Calculations on chalcopyrite AgAlS2 (space group I-42d) (+3% shear strain between [110] and [001]) with PBEsol+D3(BJ) yield a mean electron mass of 0.22 m_e.
Calculations on B3 C1 Ti4 (space group No. 221) (lattice fixed to that of Hf₄B₃C) with BLYP yield a density of states within about 0.2 eV of the Fermi level of 0.634 states/eV per atom.
With GFN1-xTB (tight binding), we obtain for Pt1 Rh6 (space group No. 12) (uniaxial strain ∥ [010]: +1.6%) a volume of 14.9 Å³/atom.
With PBEsol, we obtain for Ni1 O3 V1 (space group No. 148) (remark: doubtful) an energy of formation of -1.77 eV/atom.
Calculations on Mg2PSb3 (space group Cmc21) with HSE06 yield a computed smallest direct gap of 0.917 eV.
Calculations on Ag1 Ca2 Cu1 F2 S2 (space group No. 115) with B1WC yield a computed smallest direct gap of 2.409 eV and a median energy of the optical transitions of 7.124 eV.
Calculations on As2 Cd1 Pb1 (space group No. 38) with PBEsol yield a volume of 29.6 Å³/atom.
Calculations on CsZnAs3O6 (space group R3) with PBEsol yield a mean electron mass of 0.89 m_e.
With OFR2, we obtain for Co2 La1 (space group No. 227) (FM) (remark: doubtful) a net moment of 0.40 μB/atom.
With PBEsol, we obtain for Co2 Fe2 Pt3 (space group No. 12) a density of states within about 0.2 eV of the Fermi level of 1.013 states/eV per atom, a spin polarisation near the Fermi level of -54.68 % and a largest spin moment on one atom of 2.795 μB.
When unstrained O2 Sn1 (P42/mnm) is measured, the band gap is 3.6 eV (bulk). With DD-r²SCANH, we obtain for O2 Sn1 (space group No. 227) (uniaxial strain ∥ [110]: -2.4%) a computed smallest direct gap of 5.109 eV.
Experiment gives unstrained CdSiAs2 (chalcopyrite, I-42d) a band gap of 1.6 eV (298 K). Calculations on chalcopyrite CdSiAs2 (space group I-42d) (+1% uniaxial strain along [001]) with AM05 yield a computed smallest direct gap of 0.626 eV.
Calculations on Pb1 Pd7 (space group No. 225) (at 2 GPa) with HSE06 yield a computed band gap of 0.00 eV.
Calculations on Hf1 O6 Pb1 Zn2 (space group No. 146) (lattice fixed to that of Zn₂HfSnO₆) with LDA yield a computed band gap of 1.24 eV.
With r2SCAN, we obtain for Ag4 Al2 La1 (space group No. 139) a density of states within about 0.2 eV of the Fermi level of 0.396 states/eV per atom.
Calculations on B1 Ga1 In3 Sb5 (space group No. 160) with r2SCAN yield a density of states within about 0.2 eV of the Fermi level of 0.068 states/eV per atom.
Calculations on Cl3 Ge1 (space group No. 148) (at 2 GPa) with HSE06+D3 yield a computed smallest direct gap of 5.014 eV and a median energy of the optical transitions of 10.34 eV.
With SevenNet-0 (machine-learned potential), we obtain for Pb1 S6 Zn5 (space group No. 156) a volume of 22.1 Å³/atom.
With PBEsol, we obtain for Ni4 W1 (space group No. 87) ((110) biaxial strain, ε_∥ = +3%, ε_⊥ = 0) a density of states within about 0.2 eV of the Fermi level of 1.017 states/eV per atom, an energy relative to the unstrained cell of 34.25 meV/atom and a mean in-plane stress, positive in tension of 15.22 GPa.
With r2SCAN, we obtain for IrCu3 (space group C2/m) (+2% biaxial strain in the (001) plane) a longest distance from Cu to its first shell of neighbours of 2.720 Å and a strain normal to the (001) plane of -2.966 %.
With r2SCAN, we obtain for VNi (space group Pm-3m) a lattice constant a of 2.914 Å, a density of 7.357 g/cm³, a mean distance to the nearest neighbour of 2.524 Å and a shortest distance from Ni to another atom of 2.524 Å.
With PBEsol, we obtain for Nb5 V2 (space group No. 139) (-1.2% (001) biaxial strain) (remark: doubtful: the average over energy may be far from the value at the Fermi level itself, and can even change the other way) a density of states within about 0.2 eV of the Fermi level of 1.477 states/eV per atom.
Calculations on Al2 Au2 Ni2 Ta1 Zr1 (space group No. 156) with r2SCAN yield a density of states within about 0.2 eV of the Fermi level of 0.405 states/eV per atom.
With SCAN+rVV10, we obtain for Al1 As1 Ga2 Se3 (space group No. 8) (remark: doubtful: it includes the strain energy of another functional's geometry) an energy of formation of -0.64 eV/atom.